DFT results

PBEsol gives Pt6Fe7 (R-3m) a lowest optical phonon at the zone centre (negative if imaginary) of 52.46 cm⁻¹. PBEsol gives AlZrSc (I4mm) a lowest optical phonon at the zone centre (negative if imaginary) of 175.1 cm⁻¹. PBEsol gives Mn3Ge2 (R-3m) a lowest optical phonon at the zone centre (negative if imaginary) of 124.9 cm⁻¹. PBEsol predicts that GaZn2Ag8 (C2/m) has a lowest optical phonon at the zone centre (negative if imaginary) of 51.50 cm⁻¹. SevenNet-0 (machine-learned potential) predicts that Pd2Pt5Fe5 (C2/m) has a lowest optical phonon at the zone centre (negative if imaginary) of 30.27 cm⁻¹. PBEsol predicts that RhFeSrAs2 (I-4m2) has a lowest optical phonon at the zone centre (negative if imaginary) of 105.6 cm⁻¹. MACE-MPA-0 (machine-learned potential) predicts that Ir3Cu2 (R-3m) has a lowest optical phonon at the zone centre (negative if imaginary) of 48.10 cm⁻¹. SevenNet-0 (machine-learned potential) gives Ir2O2F3 (C2/c) a lowest optical phonon at the zone centre (negative if imaginary) of 78.70 cm⁻¹.